| Crystal | Case | Theory | Remark | Vacuum-level shift upon adsorption (vs. the adsorbate-free surface) [eV] |
|---|---|---|---|---|
| OH-terminated amorphous SiO2 (4.1 OH nm⁻²) | reacted HNMe2 (turned into C2H8N (with H from the slab, with no bond to the surface)), coverage 0.69 × 10¹⁴ cm⁻² | r2SCAN on r2SCAN+rVV10 geometries | one small patch, and a learned potential made the glass; the surface is metastable, as it has a lower form; other products may be lower | -0.49 |